Calculations on In₃Rh₂Ni [P3̄m1, #164] with DFT (r2SCAN) yield a free-carrier plasma energy without interband screening of 4.59 eV, a smallest principal value of unscreened ħω_p of 4.36 eV, a lowest plasmon energy of 12.25 eV, a localised surface plasmon Q factor (−ε_1/ε_2) for 633 nm light of 0.13, a solar energy absorption of an opaque layer of 43 % and a T_vis of a 10 nm film of 38 %.
Calculations on PdRh₂Ta [P4/mmm, #123] with DFT (r2SCAN) yield a free-carrier plasma energy without interband screening of 4.66 eV, a smallest principal value of unscreened ħω_p of 4.45 eV, a lowest plasmon energy of 9.79 eV, a solar energy absorption of an opaque layer of 40 %, a T_vis of a 10 nm film of 10 % and a hyperbolic window width of 0.00 eV.
Calculations on TiCu2Ga3 [Cmmm] with DFT (r2SCAN) yield a free-carrier plasma energy without interband screening of 5.33 eV, a smallest principal value of unscreened ħω_p of 3.55 eV, a lowest plasmon energy of 15.41 eV, a solar energy absorption of an opaque layer of 42 %, a T_vis of a 10 nm film of 20 % and a hyperbolic window width of 0.00 eV.
Calculations on Sr2AuSn [P4/mmm] with DFT (r2SCAN) yield a free-carrier plasma energy without interband screening of 3.93 eV, a smallest principal value of unscreened ħω_p of 2.97 eV, a lowest plasmon energy of 2.26 eV, a width of the transparency window above the plasmon of 0.00 eV, a localised surface plasmon Q factor (−ε_1/ε_2) for 633 nm light of 0.71 and a solar energy absorption of an opaque layer of 41 %.